{"formula": "Na2CdGeSe4", "sg": "I-4", "xc": "HSEsol", "E_form [eV per atom]": -0.80}
{"formula": "Sr2BeTeO6", "sg": "Fm-3m, #225", "xc": "DFT-r2SCAN", "cell volume per atom [Å3/atom]": 11.3}
{"formula": "Cs2HgSn intermetallic", "sg": "Cmme, #67", "xc": "DFT-r2SCAN", "E_form [eV per atom]": -0.29}
{"formula": "Ca2SiB7", "sg": "Pmc21, #26", "case": "compare: mixture", "xc": "DFT-PBEsol", "PBEsol equilibrium volume [Å3/atom]": 11.39, "energy of formation ΔEf (GGA-PBEsol) [eV per atom]": -0.413}